First-principles data

r²SCAN predicts that the (110) surface of Ta3Ga2N (space group P4132) has an adsorption energy of O by r2SCAN of -2.78 eV. r²SCAN gives the C3 Sc1 Ta2(010) surface (space group Immm) (slab: large) an adsorption energy of O by r2SCAN of -0.18 eV, an adsorption energy of OH by r2SCAN of -0.53 eV and an adsorption energy of O less that of OH by r2SCAN of 0.35 eV. r²SCAN gives the Ag1 Ir1 O3(100) surface (space group Pn-3) an adsorption energy of O by r2SCAN of 0.82 eV, an adsorption energy of OOH by r2SCAN of 2.44 eV and an adsorption energy of O less that of OOH by r2SCAN of -1.62 eV. r²SCAN gives the Ag1 S1(100) surface (space group Cmcm) (slab: large) an adsorption energy of O by r2SCAN of 1.44 eV, an adsorption energy of OH by r2SCAN of 0.88 eV and an adsorption energy of O less that of OH by r2SCAN of 0.56 eV. r²SCAN predicts that the NaCl-type hafnium carbide(100) surface (slab: large) has an adsorption energy of O by r2SCAN of -0.09 eV. r²SCAN predicts that the N1 Tc3(0001) surface (space group P-6m2) has an adsorption energy of O by r2SCAN of -0.27 eV, an adsorption energy of N by r2SCAN of -0.44 eV and an adsorption energy of N less that of O by r2SCAN of -0.18 eV. r²SCAN gives the C20 Cu1 Hf8 Nb4 S16 Ti20(0001) surface (space group P3m1) (slab: large) an adsorption energy of O by r2SCAN of 2.09 eV. r²SCAN predicts that the Au2 Pd1 Pt2(001) surface (space group C2/m) (slab: large) has an adsorption energy of O by r2SCAN of 2.60 eV, an adsorption energy of OOH by r2SCAN of 4.27 eV and an adsorption energy of O less that of OOH by r2SCAN of -1.67 eV. r²SCAN predicts that the Ag1 Au5 In2 Pd10 Ti2(001) surface (space group C2/m) (slab: large) has an adsorption energy of O by r2SCAN of 2.55 eV, an adsorption energy of OOH by r2SCAN of 4.37 eV and an adsorption energy of O less that of OOH by r2SCAN of -1.83 eV. r²SCAN predicts that the B2 Mn6 Si1(111) surface (space group Immm) has an adsorption energy of O by r2SCAN of -1.48 eV, an adsorption energy of N by r2SCAN of -0.92 eV and an adsorption energy of N less that of O by r2SCAN of 0.57 eV. r²SCAN predicts that the Bi1 Cu6 O8(110) surface (space group Fm-3m) (slab: large) has an adsorption energy of O by r2SCAN of 2.73 eV, an adsorption energy of OOH by r2SCAN of 3.77 eV and an adsorption energy of O less that of OOH by r2SCAN of -1.05 eV. r²SCAN predicts that C1 Tc3 (space group P-6m2) (slab: large) (remark: −1.41 eV on another face) has an adsorption energy of O by r2SCAN of -1.79 eV. r²SCAN gives the Ag2 Pt1(001) surface (space group C2/m) (slab: large) an adsorption energy of O by r2SCAN of 1.24 eV, an adsorption energy of OH by r2SCAN of 0.54 eV and an adsorption energy of O less that of OH by r2SCAN of 0.70 eV. r²SCAN predicts that the (0001) surface of Co6GeSi (space group P-3m1) (slab: large) has an adsorption energy of O by r2SCAN of -0.07 eV. r²SCAN gives Al1 Ge1 W1 (space group P3212) (slab: large) (remark: −1.60 eV on another face) an adsorption energy of O by r2SCAN of -1.38 eV. r²SCAN predicts that the Au4 Pd3 Pt5(001) surface (space group P-1) (slab: large) has an adsorption energy of O by r2SCAN of 2.68 eV, an adsorption energy of OOH by r2SCAN of 4.20 eV and an adsorption energy of O less that of OOH by r2SCAN of -1.52 eV. r²SCAN gives the (001) surface of Pt2Ge (space group I4/mmm) (slab: large) an adsorption energy of O by r2SCAN of 1.66 eV, an adsorption energy of OH by r2SCAN of -0.35 eV and an adsorption energy of O less that of OH by r2SCAN of 2.02 eV. r²SCAN gives the (10-10) surface of MnGe (space group P63/mmc) (slab: large) an adsorption energy of O by r2SCAN of 0.11 eV. r²SCAN gives the Co2 Fe1 Mn1(100) surface (space group P4/mmm) an adsorption energy of O by r2SCAN of -1.02 eV. r²SCAN gives the Ni2 Pt1(001) surface (space group P2/m) an adsorption energy of O by r2SCAN of 1.06 eV. r²SCAN predicts that the (100) surface of Rh2FeGa (space group P21) has an adsorption energy of O by r2SCAN of 0.47 eV. r²SCAN gives the (001) surface of Co5NiGeSi (space group Pmmn) (slab: large) an adsorption energy of O by r2SCAN of 0.13 eV. r²SCAN gives the Co1 Ni1 Pt1(001) surface (space group P2/m) (slab: large) an adsorption energy of O by r2SCAN of 1.15 eV. r²SCAN gives the Cd1 O3 Rh1(0001) surface (space group R-3) (slab: large) an adsorption energy of O by r2SCAN of 3.46 eV.